First-principles data

gamma-TiCu; DFT (LDA); lowest optical-branch frequency at the BZ center (negative for an imaginary mode): 194.8 1/cm
Ba1 C1 Na4 S1 (P-6m2, no. 187); SevenNet-l3i5 (machine-learned potential); lowest optical-branch frequency at the BZ center (negative for an imaginary mode): 32.59 1/cm
Ag3 Au2 Cu1 Sn2 (Pm, no. 6); PET-OMat-S (machine-learned potential); lowest optical-branch frequency at the BZ center (negative for an imaginary mode): 40.62 1/cm
Li2SnMoO6 (R-3); DFT (LDA); lowest optical-branch frequency at the BZ center (negative for an imaginary mode): 159.8 1/cm; ε_∞ (isotropic average): 5.686